DFT results

* α-cristobalite SiO2(101) with 4.9 single silanols per nm², O atom (in C6H15O3Si; bonded to C and Si; accepting an H bond from O; one of 3 alike) of the adsorbed product of the step O-H* + Si(OEt)4 → O-Si(OEt)3* + EtOH, coverage 0.61 per nm²: HSE06 ΔSCF on r2SCAN+rVV10 geometries (remark: not checked against measurements; the product may have lower forms) O 1s binding energy shift vs. O bound to C and Si in gaseous Si(OEt)4 0.57 eV